Computed values

- amorphous Ga-Zn oxide (Ga:Zn = 1:1), Ga atom (bonded to 4 O at 1.82 to 1.89 Å), defect-free, quenched sample 8: r²SCAN with semicore states (remark: such values missed their lab check; a learned potential made the glass) ⁷¹Ga quadrupolar coupling constant C_Q 20.3 MHz
- amorphous Ga-Zn oxide (Ga:Zn = 5:1), Ga atom (bonded to 5 O; 3.46 Å from the defect) at an O vacancy holding one H (charge -1; as H on metal; the missing O was bonded to 3 Ga; nearest metals Ga at 1.8 Å, Ga at 1.8 Å, Ga at 2.5 Å, Ga at 3.4 Å and Ga at 3.7 Å): r2SCAN meta-GGA (remark: such values missed their lab check; a learned potential made the glass; metals trap two of the electrons) ⁷¹Ga quadrupolar coupling constant C_Q -12.1 MHz, electric field gradient asymmetry parameter 0.65
- amorphous InGaZnO_x (In/Ga/Zn molar ratio 1/2/1), Ga atom (bonded to 5 O; 2.35 Å from the defect) at interstitial H (charge +1; as a hydroxyl; nearest metals Ga at 2.3 Å, Ga at 2.4 Å, In at 2.8 Å, Ga at 2.9 Å and In at 3.0 Å): r2SCAN meta-GGA (remark: such values missed their lab check; a learned potential made the glass; includes a lasting rearrangement of the glass) ⁷¹Ga quadrupolar coupling constant C_Q 23.8 MHz, electric field gradient asymmetry parameter 0.65
- Ga2O3 in the amorphous state, Ga atom (bonded to 4 O at 1.85 to 1.90 Å), defect-free, quenched sample 5: LAK on r²SCAN geometries (remark: such values missed their lab check; a learned potential made the glass) ⁷¹Ga quadrupolar coupling constant C_Q -13.4 MHz
- amorphous In-Ga-Zn oxide (In:Ga:Zn = 2:3:1), Ga atom (bonded to 4 O at 1.82 to 1.90 Å), defect-free, quenched sample 3: r²SCAN with semicore states (remark: such values missed their lab check; a learned potential made the glass; the sign means little, as η is near 1) ⁷¹Ga quadrupolar coupling constant C_Q 14.2 MHz
- amorphous In-Ga-O with In:Ga = 2:1, Ga atom (bonded to 6 O; 3.66 Å from the defect) at an O vacancy holding two H (charge 0; as two H on metals; the missing O was bonded to 2 In and 2 Ga; nearest metals Ga at 2.0 Å, Ga at 2.0 Å, In at 2.6 Å, In at 2.6 Å and Ga at 3.5 Å): HSE06 on r²SCAN geometries (remark: such values missed their lab check; a learned potential made the glass; the sign means little, as η is near 1) ⁷¹Ga quadrupolar coupling constant C_Q 12.7 MHz
- amorphous Ga-Zn-O with Ga:Zn = 1:2, Ga atom (with a share of the trapped electrons; neighbours O at 1.90, 1.90, 2.08 and 2.12 Å; nearest metal Zn at 2.85 Å; 1.8 Å from the defect) at an O vacancy (charge 0; the missing O was bonded to 1 Ga and 3 Zn; nearest metals Zn at 1.6 Å, Zn at 1.7 Å, Ga at 1.8 Å, Zn at 2.3 Å and Zn at 3.5 Å): HSE06 on r²SCAN geometries (remark: such values missed their lab check; a learned potential made the glass; the sign means little, as η is near 1) ⁷¹Ga quadrupolar coupling constant C_Q 7.8 MHz, electric field gradient asymmetry parameter 0.92
- amorphous In-Ga oxide (In:Ga = 1:5), Ga atom (bonded to 4 O; 3.74 Å from the defect) at an O vacancy (charge 0; the missing O was bonded to 3 Ga; nearest metals Ga at 1.4 Å, Ga at 1.7 Å, Ga at 2.1 Å, Ga at 3.1 Å and Ga at 3.6 Å): HSE06 on r²SCAN geometries (remark: such values missed their lab check; a learned potential made the glass) ⁷¹Ga quadrupolar coupling constant C_Q 29.8 MHz